Q: What does HSE06 give for MnV<sub>2</sub>Te<sub>3</sub> (space group P6<sub>3</sub>/mcm)?
A: The calculated direct gap E<sub>g</sub>^dir is 1.54 eV and the calculated SOC-corrected band gap is 1.38 eV.

Task: estimate the revTPSS result for C(i) in TbNi3GaB (space group #191) (remark: 4f moments left out).
Answer: change in total magnetic moment of the cell on adding one C atom 0.00 μ_B

Q: What does r2SCAN give for Hf<sub>4</sub>ZnC<sub>3</sub>Te (space group P2<sub>1</sub>/m)?
A: The total magnetic moment per atom is 0.00 μB/atom.

Task: estimate the HSE06 result for AlTiAsO<sub>6</sub> (space group P321).
Answer: high-frequency relative permittivity 4.39, frequency of the lowest Γ-point optical mode 160 cm⁻¹ and highest phonon frequency at Γ with the non-analytical term correction 891 cm⁻¹

Task: estimate the r2SCAN result for NbMoAl<sub>6</sub> (space group Cmmm).
Answer: total magnetic moment per atom 0.00 μB/atom

Q: What does r2SCAN give for Cs<sub>2</sub>KYH<sub>6</sub> (space group R-3m)?
A: The calculated density is 2.81 g/cm3, the energy relative to competing phases is 85 meV/atom and the E<sub>coh</sub> is 2.40 eV/atom.

Task: estimate the r2SCAN result for the (100) surface of LaIr2Ga3 (space group Cmcm).
Answer: E<sub>surf</sub> 1.23 J/m2

Task: estimate the r2SCAN result for Co<sub>5</sub>Ge (space group C2/m).
Answer: average volume per atom 11.2 Å³/atom

Q: What does HSE06 give for Cu2ThI6 (space group #12)?
A: The calculated electronic band gap is 3.19 eV.

Task: estimate the HSE06 result for BaLaAlTiO<sub>6</sub> (space group F-43m).
Answer: calculated electronic band gap 4.52 eV

Q: What does r2SCAN+rVV10 give for SiAs<sub>4</sub>Se<sub>8</sub> (space group F-43m)?
A: The calculated density is 4.91 g/cm3, the energy relative to competing phases is 49 meV/atom and the E<sub>coh</sub> is 3.15 eV/atom.

Task: estimate the G0W0 from r2SCAN result for RaBa<sub>3</sub>SrO(O<sub>2</sub>)<sub>4</sub> (space group P4/nmm).
Answer: calculated fundamental band gap from G₀W₀ 4.73 eV

Task: estimate the r2SCAN result for the (110) surface of Fe2IrAl2 (space group I4/mmm).
Answer: E<sub>surf</sub> 2.03 J/m2

Task: estimate the r2SCAN result for W<sub>3</sub>Al (space group P4/nmm).
Answer: ΔE<sub>f</sub> -0.04 eV/atom

Task: estimate the r2SCAN result for Sc12Hf6Ti6C17 (space group P-3m1).
Answer: calculated electronic band gap 0.00 eV

Task: estimate the r2SCAN+rVV10 result for MgHfN<sub>2</sub> (space group I4<sub>1</sub>/amd).
Answer: calculated density 8.65 g/cm3, energy relative to competing phases -158 meV/atom and E<sub>coh</sub> 6.27 eV/atom